Computed values

TiF4 adsorbed on H-precovered (17.1 nm⁻²) Al-terminated Al3Ti(110), surface cell area 1.4 nm² by rev-vdW-DF2 (remark: this method missed its lab check on clean surfaces; the search may have missed a lower arrangement of the layer; it binds differently on the clean surface) -> E_ads − E_ads(clean surface), positive if weaker 1.34 eV
TaN (P-6m2, hexagonal), Y diffusion via vacancies, substituting for Ta, as a complex with a vacant Ta site by PBEsol on r²SCAN geometries (remark: not checked against measurements; activation energies built on it missed their lab check) -> barrier to migration parallel to the (001) plane 3.88 eV, upper bound on the 3D migration barrier 4.05 eV, energy of the highest solute–vacancy exchange transition state above the lowest-energy solute–vacancy pair 1.79 eV